As measured, undoped AgInS2 (chalcopyrite, I-42d) has a band gap of 1.9 eV (direct, at unspecified low temperature, electroreflectance). We ran SCAN0 on Na substituting for Ag in chalcopyrite AgInS2 (I-42d) (10% Na) and found that its calculated largest energy gap near the Fermi level is 2.596 eV and its calculated E$_{LUMO}$ − E$_{HOMO}$ is 2.596 eV. When a neutral arsenic vacancy in CsNa$_{2}$As (#59) (32-atom cell) is calculated with MS0, the calculated largest energy gap near the Fermi level is 0.435 eV and the calculated E$_{LUMO}$ − E$_{HOMO}$ is 0.036 eV. We ran rVV10 on a zinc substitutional on mercury in CdHg$_{2}$S$_{3}$ (#5) (1 in 8) and found that its calculated largest energy gap near the Fermi level is 1.043 eV and its calculated E$_{LUMO}$ − E$_{HOMO}$ is 1.043 eV. In experiments on undoped In2Ge2O7 (C2/m), the band gap is 4.43 eV. When a calcium substitutional on indium in monoclinic indium germanate (1 in 6) is calculated with DFT-HSE06, the calculated largest energy gap near the Fermi level is 2.568 eV, the calculated E$_{LUMO}$ − E$_{HOMO}$ is 1.333 eV, the total spin moment m$_{s}$ of the cell is 1 Bohr magnetons and the largest local spin magnetic moment μ$_{spin}$ is 0.488 Bohr magnetons. We ran r2SCANh on iron trigallide (FeGa$_{3}$) (#136) and found that its calculated largest energy gap near the Fermi level is 1.095 eV and its calculated E$_{LUMO}$ − E$_{HOMO}$ is 1.095 eV. When In substituting for B in Ga2BP3 (Cm) (1 in 6) is calculated with B3LYP, the calculated largest energy gap near the Fermi level is 2.225 eV and the calculated E$_{LUMO}$ − E$_{HOMO}$ is 2.225 eV. Experimentally, KMnCl3 (α, Pnma) has an ordered moment of 4.6 μB (for Mn). We ran HISS on potassium manganese chloride (KMnCl$_{3}$) (#11) (remark: not the ground state) and found that its calculated largest energy gap near the Fermi level is 5.737 eV, its calculated E$_{LUMO}$ − E$_{HOMO}$ is 5.737 eV and its largest local spin magnetic moment μ$_{spin}$ is 4.528 Bohr magnetons. We ran DFT-HSE06 on Mg$_{2}$OS (#59) and found that its calculated largest energy gap near the Fermi level is 4.377 eV and its calculated E$_{LUMO}$ − E$_{HOMO}$ is 4.377 eV.